## NH2NH(a) → NH2(a) + NH(a) on the ruthenium (10-11) surface
harmonic transition-state theory on r2SCAN+rVV10//rev-vdW-DF2 results
remark: the same calculation in rev-vdW-DF2 missed its lab check on barriers
log10 of the rate constant of the forward reaction in s⁻¹ at 200 °C: 8.0
log10 of the rate constant of the forward reaction in s⁻¹ at 300 °C: 9.0
log10 of the rate constant of the forward reaction in s⁻¹ at 400 °C: 9.7
log10 of the reverse rate constant in s⁻¹ at 300 °C, per site at unit coverages: -9.2

## antipolar o-Hf0.5Zr0.5O2 (100) film (Pbca, freestanding, 2 cation layers thick), orientation given in the axes of a 10.0 × 5.2 × 5.1 Å cell, Hf planes alternating with Zr planes, both faces clean
HSE06 on r2SCAN+rVV10 geometries results
remark: not checked against measurements; the k-mesh can miss a band edge
E_ea relative to the bulk conduction-band edge (mean of both sides): 2.54 eV

## HfO2 in the polar orthorhombic Pca2_1 phase, single-domain (011) epitaxial film at +1% in-plane biaxial strain, 1 ∥ long axis, 3 ∥ polarization defined relative to the fluorite phase
DFT-LDA results
remark: not checked against measurements
elastic stiffness constant C11: 399 GPa
elastic stiffness constant C22: 404 GPa
elastic stiffness constant C33: 394 GPa
elastic stiffness constant C23: 132 GPa
elastic stiffness constant C13: 121 GPa
elastic stiffness constant C12: 155 GPa

## amorphous oxide with a metal composition of In:Ga:Zn = 1:4:1, O atom (bonded to 1 In and 2 Ga at 1.84 to 2.46 Å), no defects, quench #1
r2SCAN meta-GGA results
remark: such values missed their lab check; a learned potential made the glass
¹⁷O quadrupolar coupling constant C_Q: -3.48 MHz
asymmetry parameter η of the electric field gradient tensor: 0.62

## decomposition of surface-bound W(OH)Cl4 to surface-bound WOCl4 and hydrogen adatom on W(110)
harmonic transition-state theory on optB88-vdW//rev-vdW-DF2 results
remark: the same calculation in rev-vdW-DF2 missed its lab check on barriers
log10 of the rate constant of the forward reaction in s⁻¹ at 200 °C: 6.8
log10 of the rate constant of the forward reaction in s⁻¹ at 300 °C: 8.0
log10 of the rate constant of the forward reaction in s⁻¹ at 400 °C: 8.8
log10 of the reverse rate constant in s⁻¹ at 300 °C, per site at unit coverages: 0.6

## bare C54-TiSi2(001) slab, MoCl5 adsorbed on a full inhibitor layer of butylphosphonic acid (bound by BuPO3H2 → PC4H10O3* + H*; 3.8 per nm²), lateral cell area: 1.57 nm²
optB88-vdW//r2SCAN+rVV10 results
remark: not checked against measurements; includes a rearrangement of the surface; the adsorbed precursor is ionized, so this holds only at about one per cell; the slab has a lower form
molecular E_ads, negative for exothermic adsorption: -1.89 eV

## hydroxylated bixbyite In2O3(111) (3.4 bridging OH nm⁻²) after exchange of 0.6 OH nm⁻² for Cl, reaction OH(surface) + HCl(g) → Cl(surface) + H2O(g), lateral cell area of 1.78 nm²
r2SCAN+rVV10 results
remark: not checked against measurements
mean energy change of the reaction on going from zero to this coverage: -1.05 eV

## CHCHCHCHCHCHCHCH + O → CHCHCHCHCHCHCCH + OH reaction with all species adsorbed on Cu(111)
RPBE//rev-vdW-DF2 results
E_a relative to separately adsorbed reactants: 1.21 eV

## bilayer SnS2 in antiparallel alignment as it slides from the AbC AcB to the AbC BaC configuration, biaxial strain ε = +4%, site order: bottom to top, uppercase = anion
optB86b-vdW results
remark: the same calculation in r2SCAN+rVV10 missed its lab check; sensitive to the choice of valence shells
shear domain-wall width w from the Frenkel-Kontorova (FK) model: 2.77 nm

## H at an O vacancy site in amorphous In Ga oxide with In and Ga in the atomic ratio 1:1, q = +1, H–Ga = 1.60 Å, H–In = 1.94 Å, nearest O at 2.58 Å from H
r2SCAN meta-GGA results
remark: a learned potential made the glass; this method's wavenumbers just missed their lab check
highest harmonic vibrational frequency of H: 1840 1/cm
Bader charge of H: -0.44 e

## a shorted capacitor of polar (Pca21) Hf0.5Zr0.5O2 (111) between Ru(0001) electrodes, 6 cation planes thick, ordered alloy, at -2% biaxial strain, hcp Ru strained to fit the film, abrupt single-domain model, polarization counted from cubic fluorite
TASK on r2SCAN+rVV10 geometries results
remark: the same calculation in r2SCAN+rVV10 missed its lab check; includes any change in the interface's bonding
ferroelectric modulation of the electron barrier height (polarisation away from minus towards the electrode): -0.26 eV

## reaction Mo(HN(CH3)2)(N(CH3)2)N* → Mo(N(CH3)2)N* + HN(CH3)2* on Mo/N-terminated β-Mo2N(001)
r2SCAN+rVV10//rev-vdW-DF2 results
remark: this method puts whole depositions too far uphill
reaction energy for separately adsorbed reactants and products: -0.09 eV

## low-density amorphous InGaZnO4 (5.24 g/cm³), Ga atom (neighbours O at 1.85, 1.87, 1.96 and 2.11 Å; H at 1.61 Å; nearest metal Ga at 2.72 Å; 1.61 Å from the defect) at interstitial H (charge -1; as H on metal; nearest metals Ga at 1.6 Å, Ga at 1.8 Å, Ga at 2.6 Å, Zn at 2.7 Å and Zn at 3.4 Å)
HSE06 on r2SCAN geometries results
remark: such values missed their lab check; a learned potential made the glass; usually not the lowest form at this charge
⁷¹Ga QCC (C_Q): -23.1 MHz
asymmetry parameter η of the electric field gradient tensor: 0.22

## monoclinic gallium sesquioxide, P_O, charge 0, spin 1/2, on the O site with 3 Ga at a mean 1.91 Å, about Cs symmetry, nucleus: O with 3 Ga at 1.84 to 1.96 Å, 3.16 Å from the atom with the most spin, mean of 2 alike
HSE06 hybrid DFT results
remark: this charge is never the stable one
smallest-magnitude principal value of the ¹⁷O hyperfine tensor: -14.2 MHz
principal component of A(¹⁷O) with the second-largest magnitude: -14.3 MHz
oxygen-17 hyperfine interaction tensor eigenvalue farthest from zero: -26.0 MHz
core contribution to the ¹⁷O Fermi contact term: 2.83 MHz

## c-elemental silicon, As_i, M_tot = 1 μ_B at q = 0, M_tot = 0 μ_B at q = -1
r2SCAN meta-GGA results
offset ΔQ of the potential energy curve minima for charge states 0 and -1: 5.61 amu^½ Å
peak atomic displacement for the 0/-1 charge-state pair: 0.61 angstrom

## the reaction CH3CH2CH2CH3* → CH3CH2CH2CH2* + H* on Rh(111)
rev-vdW-DF2 results
remark: not checked against measurements
reaction energy for separately adsorbed reactants and products: 0.05 eV

## amorphous SiO2 surface with an OH density of 4.1 nm⁻², reaction [C4H9O3P]H* + MoF6 → [C4H9O3P]MoF5* + HF at a full inhibitor layer of butylphosphonic acid (bound by BuPO3H2 + OH* → PC4H10O3* + H2O; 3.4 per nm²), less one molecule per cell,, lateral cell area: 1.45 nm²
rev-vdW-DF2//r2SCAN+rVV10 results
remark: not checked against measurements; a higher saddle may lie on the way; from a constrained structure, not a true saddle; one patch of a glass that a learned potential made; the products lie above the transition state; the slab has a lower form; the top may be a constrained point on the way into the layer
ΔE‡ relative to the separated reactants: 0.05 eV

## ZnO (space group P63mc) doped with 1.2×10²¹ cm⁻³ Ga (2.78% of the Zn sublattice), periodically repeated neutral dopants, lattice constants fixed at the undoped r2SCAN values, no SOC
HSE06 on r2SCAN geometries results
remark: not checked against measurements
Fermi energy measured from the bottom of the conduction band: 1.209 eV

## NH2/NH3-terminated AlN(0001), with NH2 on 3/4 and NH3 on 1/4 of the topmost Al atoms, reaction N-H* + SiMe3(NMe2) → N-SiMe3* + HNMe2 (SiMe3(NMe2) = (dimethylamino)trimethylsilane), lateral cell area 1.00 nm², under 10 Pa of gas
transition-state theory on rev-vdW-DF2//r2SCAN+rVV10 results
remark: not checked against measurements; the polar slab has an unscreened field
Arrhenius activation energy of the gaseous product's desorption step, 250 °C: 0.32 eV
250 °C desorption rate constant of the gaseous product, as log10(k/s⁻¹): 12.6

## gas-phase dissociative electron attachment e⁻ + NbF4(NHMe) → NbF3(NHMe)⁻ + F
r2SCAN-D4//ωB97X-D3(BJ) results
remark: not checked against measurements
thermodynamic threshold energy at 0 K: 4.82 eV

## gas-phase dissociative electron attachment e⁻ + SbH2(OMe) → SbH2 + OCH3⁻
PBE0-D3(BJ)//ωB97X-D3(BJ) results
remark: not checked against measurements
thermodynamic threshold energy at 0 K: 1.17 eV

## a-HfSiO4, reaction Hf-O + H2 → Hf-H + H-O of one molecule with one Hf-O bond, at one 1.94 Å bond selected for low transition-state and product energies, attacked Hf coordinated by 7 O, leaving O by 2 Hf, Hf–O–Hf angle 122°
PBE0-D3(BJ) on r2SCAN+rVV10 geometries results
remark: the same calculation in r2SCAN+rVV10 missed its lab check on reaction energies; a learned potential made the glass; other bonds change too; the search is unsure in glasses with a metal; the attacked bond doesn't fully break
energy change on reaction, starting from the free gas and the gas-free glass (negative when favoured): 0.08 eV

## bare Pnma-NiSi(010) (shortest cell edge along b), O atom (bonded to 2 Si and Ni of the surface) of reacted O3 (split into O (on Si) and 2 × O (on Ni and Si)), adsorbate coverage of 0.89 per nm²
RPBE ΔSCF on r2SCAN+rVV10 geometries results
remark: not checked against measurements; the thin slab distorts; the surface is metastable, as it has a lower form; other products may be lower
core-level O 1s binding-energy shift (relative to O bonded to 2 O in gaseous O3, after adding the adsorbate-free surface's work function): -11.47 eV

## RuAl(110) (clean surface), surface Ru atom (bonded to H, 6 Al and 4 Ru, and to Si of the adsorbate; 0.1 Å above the adsorbate-free surface's top heavy atom; one of 2 alike) beside reacted SiH3(NEt2) (split into C4H11NSi (on Al and Ru) and 2 × H (on Ru)), adsorbate coverage of 1.00 per nm²
r2SCAN on r2SCAN+rVV10 geometries results
remark: other products may be lower
ground-state Bader charge of Ru: -1.79 e
Ru Bader charge (core-hole state, incl. hole charge): -1.67 e